| Compound | Case | Functional | Remark | Result |
|---|---|---|---|---|
| S substituting for Mo at the coincidence interface of tetragonal MoSi2(110) with N-terminated wurtzite AlN(000-1) | most stable site, one solute atom per 0.71 nm², matched at 4:9 surface cells, rotated by 0.1°, AlN strained by -2.8% and -3.1% | DFT (r2SCAN) | an idealized interface, with no sites tried inside the AlN | solute-to-nearest-Si distance for the S solute 2.22 Å; solute-to-nearest-Mo distance for the S solute 2.47 Å; solute-to-nearest-N distance for the S solute 2.76 Å; solute-to-nearest-Al distance for the S solute 2.99 Å; Bader partial charge of the S impurity atom -1.13 e; atomic volume of the S solute (Voronoi) 17.3 Å³ |
| InGaZnO₄ quenched into the amorphous state at 3 K ps⁻¹ | O atom (bonded to 1 Ga and 3 Zn; 3.32 Å from the defect) at interstitial H (charge +1; as a hydroxyl; nearest metals Zn at 2.4 Å, In at 2.7 Å, Zn at 2.9 Å, Ga at 3.0 Å and Zn at 3.0 Å) | DFT (r2SCAN) | such values missed their lab check; a learned potential made the glass; includes a lasting rearrangement of the glass | ¹⁷O quadrupolar coupling constant C_Q 2.23 MHz; η (EFG) 0.25 |
| 2×1-reconstructed Si(001), otherwise Br-terminated | reaction Ge2H6(g) → GeH3* + GeH3* (dissociative adsorption) at the two atoms of one dimer (bare Si and bare Si), cell cross-section 2.36 nm² parallel to the surface | RPBE//r2SCAN+rVV10 | r2SCAN+rVV10 missed its lab check on barriers; a lower path may exist | surface reaction barrier from the adsorbed reactant, E_act 1.08 eV; energy of the transition state above the separated reactants 1.18 eV; Ea,rev 2.34 eV; energetic span δE, max(Ej − Ei) with state j after state i 1.18 eV |
| single adatom of Ru on W(110) with one quarter of its top-layer sites taken by Al | - | transition-state theory on r2SCAN+rVV10 | not checked against measurements; the added element's arrangement is assumed | hopping rate per path in the easiest direction at 25 °C 9.5e-09 s⁻¹; hopping rate per path in the easiest direction at 100 °C 0.00011 s⁻¹; hopping rate per path in the easiest direction at 250 °C 5.1 s⁻¹; hopping rate per path in the easiest direction at 400 °C 1900 s⁻¹ |